First-principles data

| Crystal | Symmetry | Case | Method | Remark | Result |
|---|---|---|---|---|---|
| ordered InP0.4As0.2Sb0.4 | I-4m2 | - | r2SCAN+SOC | - | heat of formation -0.3 eV/atom |
| PbGe3O8 | P2/m | - | r2SCAN+rVV10 | - | calculated band gap E_g 1.0 eV |
| CdLuAsS | R3m | in the CdInAsS lattice | mBJ | - | calculated band gap E_g 1.8 eV |
| BiSeO | I4/mmm | - | GGA-PBEsol | doubtful | total (electronic + ionic) dielectric constant 54 |
| ordered Mg0.5Cd0.5S0.5Se0.5 | P3m1 | under biaxial strain of +3% in the (0001) plane, other dimensions fixed | GGA-PBEsol | - | energy relative to the unstrained structure 16.43 meV per atom; average in-plane stress (tensile positive) 3.255 GPa |
| Sc4Zn3Al | R-3m | - | optPBE-vdW | - | heat of formation -0.4 eV/atom |
| Ag2ZnSiS2Te2 | Fmm2 | - | rVV10 | doubtful: it includes the strain energy of another functional's geometry | heat of formation -0.3 eV/atom |
| SrAgLaIn | P4mm | - | HSE | - | heat of formation -0.4 eV/atom |
| BaMgS2 | Cmcm | - | r²SCAN | - | lowest q = 0 optical phonon frequency ν_opt (minus sign if imaginary) -35.56 cm^-1 |
| Be2CuAlTe4 | I-42m | at 3 GPa | HISS | without LO-TO splitting | highest optical phonon frequency at Γ 510 cm^-1 |
| HfNi5 | Cmmm | - | DFT-LDA | doubtful: the average over energy may be far from the value at the Fermi level itself, and can even change the other way | DOS near E_F (about ±0.2 eV) 1.017 states/eV per atom |
| ScAgTe2 | P-3m1 | - | r²SCAN | - | bulk modulus 56 GPa |